r2SCAN ΔSCF on HSE06 geometries run on HfO2/SiO2 on Si0.75Ge0.25(001) strained to Si, O atom (bonded to 1 H at 0.98 Å, 1 Si at 1.70 Å and 1 Hf at 2.19 Å; bonded to the added H; 2.3 Å into the amorphous SiO2 from the SiO2/HfO2 interface nearest the channel's lower face) at interstitial H (charge +1; 2.8 Å into the amorphous SiO2 from the SiO2/HfO2 interface nearest the channel's lower face) in a stack (remark: atoms' shifts narrowly missed their lab check; one small model of the interface; the alloy is an ordered stand-in) finished: core-level O 1s binding-energy shift (relative to the same atom without the defect) = 3.07 eV
r2SCAN+rVV10 run on Pd_3 on F-terminated TiN(111), F filling every site of the next N layer, most stable three-dimensional or standing geometry (remark: an idealized termination) finished: shortest Pd-Pd distance within the cluster = 2.50 Å, shortest distance to a surface F atom = 2.30 Å, net Bader charge on the cluster = -0.08 e, net Hirshfeld spin moment on the cluster = 1.1 μB, adhesion energy against the free cluster frozen in this shape (positive if bound) = 0.95 eV
optB88-vdW//rev-vdW-DF2 run on loss of the N(CH₃)₂ ligand from Al(N(CH₃)₂)F₂* to form AlF₂* and N(CH₃)₂* on the Al-terminated (101̄1) surface of Ni₂Al₃ (remark: this method puts whole depositions too far uphill) finished: reaction energy (each species adsorbed separately) = 0.45 eV
DD-PBE0 on HSE06 geometries run on elemental silicon, Au–Mn complex (Au_Si–Mnᵢ), charge 0, spin 2, about Cs symmetry, nucleus: Si with 4 Si at 2.32 to 2.43 Å and 1 Mn at 2.50 Å, 2.5 Å from the atom with the most spin (remark: sensitive to the k-mesh) finished: net spin on the atom (in its Voronoi cell) = 0.078 electrons
LAK ΔSCF on r2SCAN geometries run on amorphous HfO₂ capacitor with TiN(001) electrodes, N atom (bonded to 3 Hf at 2.03 to 2.15 Å and 1 Ti at 2.14 Å; 0.1 Å from the defect's centre; 2.1 Å into the amorphous HfO2 from the electrode's outer plane) at an O vacancy (2.2 Å into the amorphous HfO2 from the electrode's outer plane) in a stack (remark: atoms' shifts narrowly missed their lab check; one small model of the interface; the stack has a lower, rebuilt form; includes a wider rearrangement of the stack; atoms move off their sites) finished: core-level N 1s binding energy (from the Fermi level, calibrated to one measured line) = 396.75 eV, core-level N 1s binding-energy shift (relative to the mean line inside the electrode without the defect) = -0.31 eV
r2SCAN-D4//ωB97X-D3(BJ) run on the gas-phase ligand exchange Al(CH3)2Cl + GeH4 → AlH(CH3)Cl + GeH3CH3 (remark: not checked against measurements) finished: activation enthalpy at 298 K (from separated reactants, singlet path) = 106.5 kJ/mol
r2SCAN+rVV10 run on β-Si₃N₄(0001) with surface densities of 6.0 nm⁻² for NH₂ and 6.0 nm⁻² for NH, band of the bend of CH bonded to two C (the 3rd highest in wavenumber of 9 such; 2 modes per cell) at the reacting site after the step N-H* + SiPh(OMe)3 → N-SiPh(OMe)2* + MeOH, cell area 1.5 nm² (remark: not checked against measurements; the product may have lower forms) finished: infrared intensity (per cell, field normal to the surface) = 1.5 km/mol
PBEsol on HSE06 geometries run on m-zirconium(IV) oxide, C–Sr complex (CO–SrZr), charge +1, spin 1/2, on the O site with 3 Zr at a mean 2.09 Å, about C1 symmetry, nucleus: Zr with 7 O at 2.02 to 2.42 Å and 1 C at 2.77 Å, 2.77 Å from the atom with the most spin (remark: this charge is never the stable one; the isotropic part lacks core polarization) finished: axial ⁹¹Zr hyperfine coupling b (A∥ = a + 2b) = -1.80 MHz
optB88-vdW on rev-vdW-DF2 geometries run on hydroxylated α-Al2O3(0001), with 15.3 bridging OH per nm², ordered monolayer of the aminosilane C16H34F3NSi (O-H* + R-SiMe2(NMe2) → O-SiMe2R* + HNMe2, R = 12,12,12-trifluorododecyl), 2.56 molecules per nm², 2 per cell (remark: this kind of calculation missed its lab check; such changes were mostly too negative) finished: change in work function on coating (the step in the vacuum level, with no band bending) = 1.76 eV
transition-state theory with Eckart tunneling on PBE0-D3(BJ)//ωB97X-D3(BJ) run on gas-phase abstraction Rh(EtCp)(CO)2 + Cl → Rh(cyclo[C(CH2CH2)CHCHCHCH])(CO)2 + HCl (remark: not checked against measurements; the pair may be trapped as a complex) finished: log10 of the rate constant in cm³ molecule⁻¹ s⁻¹ (100 °C, high-pressure limit) = -9.4, log10 of the rate constant in cm³ molecule⁻¹ s⁻¹ (200 °C, high-pressure limit) = -9.5, log10 of the rate constant in cm³ molecule⁻¹ s⁻¹ (300 °C, high-pressure limit) = -9.7, log10 of the rate constant in cm³ molecule⁻¹ s⁻¹ (400 °C, high-pressure limit) = -9.9
B3LYP-D4/C-PCM run on third intermediate in the aqueous cleavage of the Si-N bond of Si(NH2)2-NH in the ring Si(NH2)2NH(SiH2NH)3 (a cluster model of silicon nitride) by acid hydrolysis with H3O⁺, 3 further explicit waters, etchant at 1 mol/L, associative path; at this point: adduct finished: Si-N distance (bond to the leaving group) = 1.736 Å, Si-O distance (new bond) = 1.657 Å, angle between the new bond and the bond to the leaving group = 120 degrees
r2SCAN+rVV10 run on clean Ge(100)-p(2×2) with buckled dimers, band of the rock of CH3 bonded to Si (mixed with the antisymmetric Si-C stretch of CH3 bonded to Si; the 3rd highest in wavenumber of 3 such; 2 modes per cell) at the reacting site after the step SiMe3(NMe2) → SiMe3* + NMe2*, cell area 1.3 nm² (remark: the product may have lower forms) finished: harmonic wavenumber (intensity-weighted mean) = 688 cm-1, harmonic wavenumber with D in place of H = 527 cm-1